Calculated properties

r2SCAN predicts that rhombohedral Zn2Ra2FrF9 in R3m has a mean Bader basin volume (Fr) of 30.9 Å³, a mean Bader basin volume (Ra) of 26.3 Å³, a mean Bader basin volume (Zn) of 8.8 Å³ and a mean Bader basin volume (F) of 13.8 Å³.

r2SCAN gives ZnGaAl5 in P4/mmm a resistivity times mean free path along worst axis of 8.33 ×10⁻¹⁶ Ω m².

r2SCAN predicts that Cu3Al in I4/mmm has a states at the Fermi level per eV per atom of its element (Cu 3d) of 0.089 and a states at the Fermi level per eV per atom of its element (Al 3p) of 0.44.

r2SCAN predicts that tetragonal Pt2HfMgSb2 in I-42d has a shear modulus of 56.8 GPa, a Young's modulus of 148 GPa, a Poisson ratio of 0.30, a density of 10.9 g/cm³, a hydrostatic bulk modulus of 123 GPa and a universal anisotropy index of 0.14.